Compound	Theory	Remark	Energy change on segregation from the lowest-energy site in bulk Ru (negative if energetically favourable) [eV]
Mn diffusion along the (10-12)[1-210] symmetric tilt grain boundary in hcp Ru	DFT (PBEsol)	the same calculation in r2SCAN missed its lab check	-0.53